AlGa<sub>2</sub>Hf<sub>3</sub>NiRu<sub>2</sub> (Amm2) by rSCAN -> density of states within about 0.4 eV of the Fermi energy 0.526 states/eV per atom
NiPt<sub>2</sub>W (100) (I4/mmm), 9.5 Å thick by HSE -> work function φ 5.39 eV
CuPt<sub>2</sub>, film with its surfaces parallel to the (001) planes, approximately 11 Å thick, with Ni on the outermost Pt sites by LDA -> density of states within about 0.2 eV of the Fermi energy 1.844 states/eV per atom, electron spin polarization in an energy window around E<sub>F</sub> -62.44 %, highest spin moment of any atom 0.642 Bohr magnetons
B<sub>5</sub>N<sub>3</sub>P<sub>2</sub> (R3m), neutral phosphorus on the nitrogen site (site 1 of 3), supercell size: 40 atoms by v2-sregTM -> computed energy gap between occupied and unoccupied states 0.000 eV
CuF<sub>3</sub>Tl (I4/mcm), neutral fluorine vacancy defect (2-fold site), supercell size: 30 atoms by r²SCAN -> density of states within about 0.4 eV of the Fermi energy 0.300 states/eV per atom
CaMnNiP2 (I-4m2, No. 119) by r²SCAN (remark: doubtful: it relaxed to a cell whose proportions differ from the given one's by over 8%) -> density of states within about 0.2 eV of the Fermi energy 0.426 states/eV per atom, Hill shear modulus 53.15 GPa, aggregate Young's modulus Y (VRH) 133.4 GPa, elastic stiffness constant C<sub>11</sub> 241.8 GPa, elastic stiffness constant C<sub>12</sub> 72.19 GPa, elastic stiffness constant C<sub>13</sub> 57.35 GPa
Ba<sub>2</sub>O<sub>6</sub>PdZr (Fm-3m), neutral zirconium vacancy defect, supercell size: 40 atoms by N12 -> total magnetization of the cell 3.998 Bohr magnetons, highest spin moment of any atom 0.418 Bohr magnetons
FeSiY (100) (P4/nmm), 6.0 Å thick by PBEsol+DMFT -> largest persistent d-electron local moment in the paramagnet 1.045 Bohr magnetons, largest instantaneous d-shell magnetic moment 1.919 Bohr magnetons
AgGa<sub>2</sub>NaSe<sub>4</sub> (I-4) by SOGGA (remark: doubtful: the cell and its end members may not have kept one structure) -> ΔE<sub>mix</sub> vs. I-42d AgGaSe<sub>2</sub> and I-42d NaGaSe<sub>2</sub> 20.45 meV per atom
BaSn5Te6 (C2/m) by GGA-PBEsol -> Hill shear modulus 21.93 GPa, aggregate Young's modulus Y (VRH) 56.15 GPa, Poisson's ratio (Voigt–Reuss–Hill average) 0.280, speed of sound (longitudinal, polycrystalline) 3.385 km/s, transverse sound velocity v<sub>t</sub> of the polycrystalline aggregate 1.871 km/s
OsRuSiTi (F-43m) by HSE -> computed largest E<sub>g</sub> near the Fermi energy 0.822 eV, computed energy gap between occupied and unoccupied states 0.822 eV
GeSn (P-4m2), arsenic-for-germanium substitution (next to 2 Ge and 2 Sn), on 1 of 16 sublattice sites by r²SCAN -> density of states within about 0.4 eV of the Fermi energy 0.130 states/eV per atom